| Formula | Symmetry | System | Functional | Remark | Result |
|---|---|---|---|---|---|
| Ge<sub>2</sub>SiSe<sub>4</sub>Br<sub>4</sub> | P222<sub>1</sub>, no. 17 | - | a learned potential, harmonic, on a structure that the potential relaxed and DFT didn't | - | lowest optical phonon at Γ (negative if imaginary) by a learned potential 21 cm⁻¹; highest phonon at Γ without the LO shift by a learned potential 502 cm⁻¹; lowest phonon among the waves that double the cell (negative if imaginary) by a learned potential 10 cm⁻¹; most imaginary phonon (negative, or 0 if there is none) by a learned potential 0 cm⁻¹; top of the phonon spectrum by a learned potential 508 cm⁻¹; mean phonon frequency by a learned potential 167 cm⁻¹ |
| Eu<sub>3</sub>FeO<sub>6</sub> | Cmc2<sub>1</sub>, no. 36 | - | r²SCAN+U | - | largest atomic moment 5.96 μB; magnetisation 1.07 T; lead of parallel spins over the best other order -10 meV per magnetic atom |
| LiCoPt<sub>2</sub> | P4/mmm, no. 123 | - | r²SCAN | - | bulk modulus 115 GPa |
| Zn<sub>16</sub>Sn<sub>8</sub>Si<sub>8</sub>BiP<sub>31</sub> | P1, no. 1 | - | r²SCANh | - | computed band gap 1.8 eV |
| LuCoB4 | Pbam | - | r²SCAN | - | magnetic moment 0.0 μB per atom |
| SrHfZn<sub>3</sub> | R-3m, no. 166 | - | r²SCAN+rVV10 | - | formation energy -0.3 eV per atom |
| V<sub>3</sub>(BO<sub>3</sub>)<sub>2</sub> | Pnnm, no. 58 | - | HSE | - | volume 10 Å³ per atom |
| Sn<sub>2</sub>TeS | P2<sub>1</sub>/m, no. 11 | (100) face | r²SCAN+rVV10 | - | ionization energy 4.2 eV |
| Mg24Zn4CrV3O32 | Fmmm | - | r²SCAN+U | - | computed gap's slope with the logarithm of the volume -2.94 eV; gap's slope with pressure 17.1 meV per GPa; growth of the moments for 1% more volume 0.11 % |
| Sr<sub>4</sub>GeTe<sub>2</sub> | Cc, no. 9 | - | r²SCAN+rVV10 | - | bulk modulus 34 GPa |
| orthorhombic MnP | - | (111) face | r²SCAN | - | work function 4.1 eV |
| Mo<sub>3</sub>ZnSi<sub>5</sub> | Fdd2, no. 43 | - | r²SCAN | - | bulk modulus 202 GPa |
| TlPa<sub>3</sub>O<sub>8</sub> | P6<sub>3</sub>/mmc, no. 194 | - | r²SCAN+rVV10 | - | formation energy -3.5 eV per atom |
| Cu<sub>4</sub>Al<sub>4</sub>TeS<sub>7</sub> | P1, no. 1 | H<sub>i</sub> | the study of a defect (r²SCAN, against HSE06's band edges) | - | defect's formation energy in mid-gap, under the growth that favours it 1.04 eV |
| Ca<sub>3</sub>(AsO<sub>4</sub>)<sub>2</sub> | C2/c, no. 15 | (10-2) face | r²SCAN | - | surface energy 0.7 J/m² |
| MnPt<sub>2</sub>O<sub>6</sub> | Pnnm, no. 58 | - | r²SCAN+U | - | volume 10 Å³ per atom |
| Rb<sub>5</sub>Ba<sub>3</sub>WSb<sub>3</sub>O<sub>16</sub> | P1, no. 1 | - | HSE | - | computed band gap 4.7 eV |
| K<sub>2</sub>Ba | P6<sub>3</sub>/mmc, no. 194 | - | r²SCAN+rVV10 | the magnetic order is undecided | magnetic moment 0.1 μB per atom |
| Ta4BeB7 | P63/mmc | - | r²SCAN | - | volume 9 Å³ per atom |
| CoGa<sub>3</sub>(BO<sub>3</sub>)<sub>4</sub> | P-1, no. 2 | - | r²SCAN | - | density 4.98 g/cm³; energy above competing phases 18 meV/atom; cohesive energy 5.83 eV/atom |
| BaYAuTe3 | Cmcm | (001) surface | r²SCAN+rVV10 | - | surface energy 0.6 J/m² |
| LaDyO<sub>3</sub> | Pnma, no. 62 | - | GGA-PBEsol | - | volume 15 Å³ per atom |
| RbTaO3 | P63/mmc | (10-10) surface | r²SCAN | - | surface energy 0.5 J/m² |
| Sr<sub>5</sub>Cr<sub>2</sub>O<sub>7</sub> | Immm, no. 71 | - | r²SCAN | - | bulk modulus 105 GPa |